## Ni4GeSi (space group Pmn21), (100) surface, 3.7 Å film
PBEsol results
mean distance to the nearest neighbour: 2.355 Å
distance between the film's outermost nuclei: 2.401 Å
shortest distance between two atoms: 2.286 Å

## orthorhombic In2GaP2As (space group Imm2), (0 1 0)-oriented surface, 8.2 Å slab
PBEsol results
mean distance to the nearest neighbour: 2.468 Å
distance between the film's outermost nuclei: 6.762 Å
shortest distance between two atoms: 2.389 Å